Computed values

compound & space group & case & functional & remark & result \\
\hline
gallium arsenide (GaAs) & - & gallium vacancy defect ($\mathrm{Vac_{Ga}}$), charge -1, spin 1, about C3v symmetry, nucleus: As with 3 Ga at 2.44 to 2.46 Å, with the most spin, mean of 3 alike & PBEsol on HSE06 geometries & probably depends on the cell's size & net spin within the atom's Voronoi cell 0.255 electrons \\
wurtzite GaN & P63mc & interstitial O, charge -1, spin 1/2, about Cs symmetry, nucleus: Ga with 4 N at 1.83 to 1.97 Å, 1.83 Å from the atom with the most spin & DD-PBE0 on HSE06 geometries & this charge is never the stable one & net spin within the atom's Voronoi cell -0.002 electrons \\
silicon (Si) & - & substitutional tin complexed with interstitial carbon ($\mathrm{Sn_{Si}}$–$\mathrm{C_{i}}$), charge -1, spin 1/2, about Cs symmetry, nucleus: C with 3 Si at 1.76 to 1.79 Å, part of the defect, 1.76 Å from the atom with the most spin & r²SCAN on HSE06 geometries & probably depends on the cell's size & net spin within the atom's Voronoi cell 0.008 electrons \\
beta-silicon nitride & - & substitutional tin on the silicon site ($\mathrm{Sn_{Si}}$), charge -1, spin 1/2, about Cs symmetry, nucleus: Si with 4 N at 1.67 to 1.76 Å, 3.02 Å from the atom with the most spin, mean of 2 alike & DD-PBE0 on HSE06 geometries & this charge is never the stable one & net spin within the atom's Voronoi cell 0.006 electrons \\
4H-silicon carbide & - & substitutional chromium on the silicon site ($\mathrm{Cr_{Si}}$), 4H polytype, charge 0, spin 1, on the quasi-cubic site of Si, about C3v symmetry, nucleus: C with 3 Si at 1.87 to 1.88 Å and 1 Cr at 1.94 Å, 1.94 Å from the atom with the most spin, mean of 3 alike & r²SCAN on HSE06 geometries & - & net spin within the atom's Voronoi cell -0.046 electrons \\
m-hafnium oxide & - & substitutional nitrogen on the oxygen site complexed with substitutional silicon on the hafnium site ($\mathrm{N_{O}}$–$\mathrm{Si_{Hf}}$), charge +2, spin 1/2, on the O site with 3 Hf at a mean 2.08 Å, about C1 symmetry, nucleus: Si with 4 O at 1.71 to 1.78 Å and 1 N at 1.82 Å, part of the defect, 1.82 Å from the atom with the most spin & DD-PBE0 on HSE06 geometries & - & net spin within the atom's Voronoi cell -0.002 electrons \\
hexagonal lanthanum oxide & - & oxygen vacancy defect complexed with interstitial hydrogen ($\mathrm{Vac_{O}}$–$\mathrm{H_{i}}$), charge -2, spin 3/2, on the O site with 4 La at a mean 2.39 Å, about C3v symmetry, nucleus: La with 6 O at 2.41 to 2.78 Å, with the most spin & HSE06 hybrid DFT & the ground state is unsure & net spin within the atom's Voronoi cell 0.437 electrons; s-orbital spin population in the atom's PAW sphere 0.010 electrons; PAW-sphere p spin population of the atom 0.017 electrons; integrated d spin density inside the atomic PAW sphere 0.168 electrons; f-projected spin magnetization within the atom's PAW sphere 0.016 electrons \\
IGZO (InGaZnO$_{4}$) & P2/m & indium vacancy defect ($\mathrm{Vac_{In}}$), Ga and Zn ordered in rows, charge -2, spin 1/2, on the In site with 6 O at a mean 2.19 Å, about Cs symmetry, nucleus: In with 6 O at 2.13 to 2.23 Å, 5.07 Å from the atom with the most spin, mean of 2 alike & PBEsol on HSE06 geometries & - & net spin within the atom's Voronoi cell 0.000 electrons \\